Calculated properties

r2SCAN+rVV10 gives a 2-atom Zn cluster on bare rutile TiO2(110) (unreacted with the surface) (remark: this method missed its lab check; depends on the slab's thickness) an E_upright/heaped − E_flat of 0.64 eV.

r2SCAN on HSE06 geometries gives a Sr-on-Al substitution in AlN (charge +1, spin 1, about Cs symmetry, nucleus: N with 3 Al at 1.90 to 1.94 Å and 1 Sr at 2.30 Å, with the most spin, mean of 2 alike) (remark: in a test radical the isotropic part was over 25% off the all-electron value) an isotropic part of the nitrogen-14 hyperfine tensor of 21.9 MHz and a nitrogen-14 anisotropic hyperfine parameter (A∥ − a)/2 of 17.1 MHz.

LDA + Landauer transport gives the bcc-Mo Σ5 (001) twist grain boundary containing Mn (on Mo sites, solute coverage 2.01 atoms/nm²) (remark: the same calculation in r2SCAN missed its lab check on pure metals' clean boundaries; what a magnetic solute adds depends strongly on the functional; the functionals differ on the solute's moment; may not be converged; its magnetic state is unsure) a specific resistance for spin-up electrons of 2.12 fΩ m² and a spin-down resistance-area product of 2.12 fΩ m².

DFT-r2SCAN predicts that a Hg-on-In substitution in bixbyite In2O3 (In sublattice position coordinated by 6 O atoms, mean separation 2.19 Å, total spin magnetization 1 μB (charge state 0), 0 μB (charge state -1)) (remark: the host also self-traps holes; such barriers missed their lab check, and real ones can be far lower) has a non-radiative hole-capture barrier by Marcus theory, starting from charge state -1 of 0.06 eV.

PBE0-D3(BJ)//ωB97X-D3(BJ) predicts that the complex between the products Hf(CH3O)2I2 and CH3OH of the gas-phase Hf(CH3O)3I + HI protolysis (total electron spin 0) (remark: not checked against measurements) has a 298 K enthalpy referenced to the isolated reactants of -84.8 kJ mol⁻¹.

r2SCAN+rVV10 on rev-vdW-DF2 geometries predicts that an ordered monolayer of the thiol C10H5F17S (R-SH → RS* + ½ H2, R = 1H,1H,2H,2H-perfluorodecyl) on clean TiC(100) (3.06 × 10¹⁴ molecules/cm², 2 per cell) (remark: not checked against measurements) has a grafting energy per molecule from the vapour onto the ungrafted surface (favourable when negative) of -1.63 eV and a surface work function prior to functionalisation of 4.55 eV.

TASK predicts that H_i point defect near the interface of a-HfO2 on a-SiO2 (3.4 Å from interface 1 in a-SiO2, bonded to 1 O for q = +1 and to 1 Si for q = -1) (remark: one site in one model; the same calculation in HSE06 missed its lab check) has a (+1/-1) charge transition level above the a-HfO2 VBM of 3.21 eV.

HSE06 ΔSCF on r2SCAN+rVV10 geometries gives a surface Hf atom (bonded to 4 O and 2 F, and to F of the adsorbate; 1.1 Å below the adsorbate-free surface's top heavy atom; one of 2 alike) beside reacted SiF4 (split into F3Si (on Hf and O) and F (on Hf)) on fluorinated m-HfO2(001) with 7.6 bridging F/nm² (0.95 nm⁻² coverage) (remark: its lab check passed, but had no case like this; one of several forms of this termination; the surface is metastable, as it has a lower form; other products may be lower; less sure for a transition metal in a compound) an E_B(Hf 4f7/2) − E_B(substrate Hf 4f7/2) of 0.27 eV.

DFT-r2SCAN gives an O atom (bonded to 2 In and 1 Ga; 3.21 Å from the defect) at interstitial H (charge +1; as a hydroxyl; nearest metals Ga at 2.5 Å, Ga at 2.6 Å, In at 2.8 Å, Ga at 2.8 Å and Ga at 2.8 Å) in amorphous indium-gallium oxide (1:5 In:Ga) (remark: not checked against measurements; a learned potential made the glass; includes a lasting rearrangement of the glass; without the cell's charged background, about 0.2 eV higher per unit of positive charge; with the core hole its sign may differ) an O 1s binding energy shift in the initial-state approximation, relative to the O mean in the pristine film of -0.54 eV and a defect-induced initial-state shift in the O 1s binding energy of the same atom of -0.26 eV.

DFT-HSE06 predicts that a Si-on-In substitution in InAl3As4 (P-43m, cubic) (ordered alloy) (remark: a charge may not be stable; this method missed its lab check) has an E(+/−) - E_VBM of 2.04 eV and an E_CBM - E(+/−) of 0.11 eV.

harmonic transition-state theory on r2SCAN+rVV10//rev-vdW-DF2 gives CH3CH(CH3)OH(ads) → CH3CH(CH3)O(ads) + H(ads) on MeCp-covered Ir(111) (1.9 MeCp/nm²) (cell cross-section 1.61 nm^2) (remark: the same calculation in rev-vdW-DF2 missed its lab check on clean surfaces' barriers; may be too fast, as any rise to the separated fragments isn't counted) a log10 k_fwd (s⁻¹) at 200 °C of 7.7, a log10 k_fwd (s⁻¹) at 300 °C of 8.4 and a log10 k_fwd (s⁻¹) at 400 °C of 8.9.

r2SCAN+rVV10 predicts that Hf0.5Zr0.5O2 (polar orthorhombic, No. 29) doped with La on 6.25% of cation sites and Cl on 3.12% of anion sites (stress-free, one Hf15Zr15La2O62Cl2 SQS, homogeneous ferroelectric reversal along the tetragonal-mediated path) (remark: the tetragonal structure is distorted) has an average anion displacement during polarization switching, measured against the cations of 0.610 Å and an effective charge per anion over the polarization reversal path of -1.85 e.

HSE06 on r2SCAN geometries predicts that F interstitial at the C-core 90° Shockley partial dislocation in SiC (F-43m, cubic) (Burgers vector 1/6⟨112⟩, line along ⟨110⟩, glide plane (111), core structure: glide set, with the double-period reconstruction, one defect per 12.3 Å of line) (remark: the same calculation in r2SCAN missed its lab check in Si) has an E_b to the dislocation (E_b > 0 attractive), E_F − E_VBM = 0.55 eV of 2.97 eV and an E_b to the dislocation (E_b > 0 attractive), E_F − E_VBM = 2.23 eV of 2.27 eV.

r2SCAN-D4/SMD//B3LYP-D4 predicts that Ge-Ge bond cleavage in Ge(GeH3)2(OH)-GeH3 (a cluster model of germanium) by NH2O⁻ in aqueous solution (1 M etchant, 3 more waters treated explicitly, associative channel) (remark: this method missed its lab check; ωB97M-V's barriers for Ge and SiGe are far above those from measured etch rates) has a Gibbs energy of activation at 25 °C taken as the largest increase from the reactants or any preceding minimum of 67.7 kJ mol⁻¹ and a log10 k (Eyring, per bond, k in s⁻¹, 25 °C, 1 M etchant) of 0.9.

transition-state theory on rev-vdW-DF2//r2SCAN+rVV10 gives the reaction SiH2Cl2(g) → SiHCl2* + H* (dissociative adsorption) at the two atoms of one dimer (bare Si and bare Si) on clean Si(001)-(2×1) surface with one As substituted just below the reaction site (periodic surface cell, 2.36 nm²) (remark: r2SCAN+rVV10 missed its lab check on barriers) a log10 of the rate constant in s⁻¹ from the adsorbed state at 400 °C of 9.1 and a log10 of the rate constant in s⁻¹ from the adsorbed state at 600 °C of 9.7.

RPBE on rescaled rev-vdW-DF2 geometries gives outward diffusion of N at the Ti(0001) surface (1.9 N atoms/nm², from its most stable site 2.15 to 4.3 Å deep to that up to 2.15 Å deep) (remark: the same calculation in rev-vdW-DF2 missed its lab check; magnetic, but relaxed without spin) an overall energy barrier without zero-point correction of 2.25 eV.

r2SCAN ΔSCF on r2SCAN+rVV10 geometries gives a C atom (bonded to 3 H and N; one of 8 alike) of intact adsorbed Sn(NMe2)4 on dried amorphous SiO2 surface with strained, exposed Si and a free OH density of 1.4 nm⁻² (0.69 nm⁻² coverage) (remark: not checked against measurements; one small patch, and a learned potential made the glass; the surface is metastable, as it has a lower form) a ΔBE(C 1s) relative to C bound to 3 H and N in TDMASn vapor of 0.72 eV, an initial-state shift ΔE_init(C 1s) relative to C bonded to 3 H and N in a free Sn(NMe2)4 molecule of 1.40 eV and a ΔBE_FS(C 1s) vs. C bonded to 3 H and N in gas-phase Sn(N(CH3)2)4 of -0.68 eV.

HSE06 on r2SCAN geometries gives a Zn atom (neighbours O at 1.94, 1.97 and 2.10 Å; nearest metal Ga at 2.76 Å; 4.22 Å from the defect) at an O vacancy holding one H (charge 0; as H on metal; the missing O was bonded to 3 In; nearest metals In at 2.2 Å, In at 2.3 Å, In at 2.4 Å, Zn at 3.2 Å and In at 3.7 Å) in low-density amorphous InGaZnO4 (4.75 g/cm³) (remark: not checked against measurements; a learned potential made the glass; it may ionize in a larger cell; the isotropic part lacks core polarization; this form is never the stable one in HSE06) a ⁶⁷Zn isotropic hf coupling of 482 MHz, a ⁶⁷Zn hyperfine coupling A_xx (smallest-magnitude principal value) of 470 MHz, an intermediate-magnitude principal value of the ⁶⁷Zn hyperfine tensor of 472 MHz and a largest-magnitude principal value of the ⁶⁷Zn hyperfine tensor of 503 MHz.

binary-encounter-Bethe (BEB) theory on G0W0 levels//ωB97X-D3(BJ) gives gaseous Mo(NtBu)(OH) (name: (tert-butylimido)(hydroxo)molybdenum) (remark: not checked against measurements) a rate coefficient for ionization by electron impact (Maxwell–Boltzmann distribution, k_BT_e = 2 eV) of 9.5e-16 m³/s, a rate coefficient for ionization by electron impact (Maxwell–Boltzmann distribution, k_BT_e = 3 eV) of 6.2e-15 m³/s, a rate coefficient for ionization by electron impact (Maxwell–Boltzmann distribution, k_BT_e = 5 eV) of 3.5e-14 m³/s and a rate coefficient for ionization by electron impact (Maxwell–Boltzmann distribution, k_BT_e = 10 eV) of 1.6e-13 m³/s.

DFT-r2SCAN gives Mn substituting for Hf at the I2 intrinsic stacking fault on (0001) in Hf (P6_3/mmc, hexagonal) a distance between manganese and its closest atom, for Mn on the site nearest the fault plane of 3.12 Å, a d_NN(Mn) far from the fault of 3.088 Å and a relaxation volume at a bulk-like site far from the fault plane of -6.2 Å^3.

r2SCAN+rVV10 predicts that an unsupported (101) nanosheet comprising 6 cationic layers of t-Hf0.5Zr0.5O2 (P42/nmc) (indexed on a 3.6 × 3.6 × 5.2 Å cell, Hf and Zr in alternate planes, bare, doped with 2 N for O and 1 O vacancy per 45 Å² cell, dopants in the middle layers) (remark: not checked against measurements; the doped film is only metastable) has a nearest-neighbor N–N distance of 3.41 Å and an average change in bond vectors far from the dopants of 0.09 Å.

DFT-r2SCAN gives Ti2AlN (P6_3/mmc, hexagonal) (MAX structure, stretched along [2-1-10] with every other stress component held at zero) a lowest phonon frequency at 15% tensile strain (small-supercell wavevectors, translational modes excluded, negative if imaginary) of 2.95 THz and a lowest phonon frequency at 17.5% tensile strain (small-supercell wavevectors, translational modes excluded, negative if imaginary) of 1.90 THz.

optB88-vdW//rev-vdW-DF2 gives the decomposition of Si2H6* to SiH3SiH2* + H* over silicon-terminated NbSi2(10-12) with preadsorbed chlorine (9.1 atoms/nm²) (cell cross-section 1.53 nm^2) (remark: the same calculation in rev-vdW-DF2 missed its lab check on clean surfaces' barriers; the layer has a lower arrangement that the search missed; the surface itself rearranges; counts from the reactant's rearranged layer; the top may be too high, as its layer is in a higher form than the reactant's; the search may have missed a lower arrangement of the layer; may include a further rebuilding of the surface; the barrier may be far too high, as the top wasn't joined to the reactant; getting through the layer probably has a higher barrier; no saddle, as the path falls straight to the products) a maximum energy along the proposed reaction path, relative to the gas-phase reactant of 0.72 eV.

RPBE gives IrO2 (P4_2/mnm, tetragonal) (rutile type, shear system (010)[001], other stress components held at zero) a shear stress (true) at 40.2% applied shear strain of 31.4 GPa, a shear stress (true) at 41.1% applied shear strain of 31.1 GPa and a shear stress (true) at 42% applied shear strain of 30.0 GPa.